{"formula": "tetragonal Co1 Mo1 Zr2", "sg": "P4/mmm", "xc": "r2SCAN meta-GGA", "distance between the nearest zirconium and cobalt atoms [Å]": 2.82, "distance between the nearest zirconium and molybdenum atoms [Å]": 2.85}
{"formula": "monoclinic Au1 S2 Te3 Y6", "sg": "C2/m", "xc": "r2SCAN+rVV10", "distance between the nearest yttrium and sulfur atoms [Å]": 2.82, "distance between the nearest yttrium and gold atoms [Å]": 2.84, "distance between the nearest yttrium and tellurium atoms [Å]": 3.08}
{"formula": "KTb(CO3)2", "sg": "C2/c", "xc": "r2SCAN meta-GGA", "distance between the nearest carbon and oxygen atoms [Å]": 1.27, "distance between the nearest terbium and oxygen atoms [Å]": 2.29, "distance between the nearest potassium and oxygen atoms [Å]": 2.79}
{"formula": "rhombohedral As1 F6 Li2 Na1", "sg": "R3", "xc": "r2SCAN meta-GGA", "distance between the nearest lithium and fluorine atoms [Å]": 1.84, "distance between the nearest arsenic and fluorine atoms [Å]": 1.87, "distance between the nearest sodium and fluorine atoms [Å]": 2.32}
{"formula": "tetragonal Al2 Ga1 Sr1 Zn1", "sg": "I4mm", "xc": "r2SCAN meta-GGA", "distance between the nearest zinc and gallium atoms [Å]": 2.55, "distance between the nearest zinc and aluminum atoms [Å]": 2.61, "distance between the nearest strontium and gallium atoms [Å]": 3.25}
{"formula": "orthorhombic Ag2 Co1 Y5", "sg": "Pbam", "xc": "r2SCAN meta-GGA", "distance between the nearest yttrium and cobalt atoms [Å]": 2.60, "distance between the nearest yttrium and silver atoms [Å]": 2.93}
{"formula": "monoclinic Cs5 F12 U2", "sg": "C2/m", "xc": "r2SCAN+U", "distance between the nearest uranium and fluorine atoms [Å]": 2.29, "distance between the nearest cesium and fluorine atoms [Å]": 2.78}
{"formula": "orthorhombic Mg1 Mn1 O4 Sn1", "sg": "Imma", "xc": "r2SCAN+U", "distance between the nearest tin and oxygen atoms [Å]": 2.03, "distance between the nearest manganese and oxygen atoms [Å]": 2.06, "distance between the nearest magnesium and oxygen atoms [Å]": 2.10}
{"formula": "CaInPuCl6", "sg": "P-31c", "xc": "r2SCAN+rVV10", "distance between the nearest calcium and chlorine atoms [Å]": 2.73, "distance between the nearest plutonium and chlorine atoms [Å]": 2.73, "distance between the nearest indium and chlorine atoms [Å]": 3.14}
{"formula": "monoclinic As2 Ca2 Ge1", "sg": "P2_1/c", "xc": "r2SCAN meta-GGA", "distance between the nearest germanium and arsenic atoms [Å]": 2.38, "distance between the nearest calcium and arsenic atoms [Å]": 2.93}
{"formula": "CeTiV2O6", "sg": "P1", "xc": "r2SCAN+U", "distance between the nearest titanium and oxygen atoms [Å]": 1.92, "distance between the nearest vanadium and oxygen atoms [Å]": 1.93, "distance between the nearest cerium and oxygen atoms [Å]": 2.29}
{"formula": "ScNiRuSi2", "sg": "I-4m2", "xc": "r2SCAN meta-GGA", "distance between the nearest nickel and silicon atoms [Å]": 2.31, "distance between the nearest ruthenium and silicon atoms [Å]": 2.31, "distance between the nearest scandium and silicon atoms [Å]": 2.97}